Computed values

With r2SCAN meta-GGA, we obtain for Hf$_{5}$Ni$_{21}$Pt$_{5}$Te$_{10}$ (space group I4) an average volume per atom of 17.5 A^3/atom.
With r2SCAN meta-GGA, we obtain for La$_{4}$RhSn$_{4}$ (space group C2/m) an average volume per atom of 29.5 A^3/atom.
With r2SCAN meta-GGA, we obtain for Ca$_{3}$Hf$_{5}$C$_{5}$O$_{3}$ (space group R3m) an average volume per atom of 13.1 A^3/atom.
With r2SCAN meta-GGA, we obtain for ScZr$_{19}$Sb$_{12}$N$_{3}$Br (space group P312) an average volume per atom of 20.6 A^3/atom.
Calculations on Pd5Be4P (space group Cmmm) with r2SCAN meta-GGA yield an average volume per atom of 12.3 A^3/atom.
Calculations on Co4NiPt4 (space group Cmcm) with r2SCAN meta-GGA yield an average volume per atom of 13.1 A^3/atom.
Calculations on SnGe$_{2}$O$_{4}$ (space group P4$_{2}$/mbc) with r2SCAN meta-GGA yield an average volume per atom of 15.1 A^3/atom.
Calculations on FeAl$_{2}$Te$_{4}$ (space group R-3m) with r²SCAN+rVV10 yield an average volume per atom of 29.5 A^3/atom.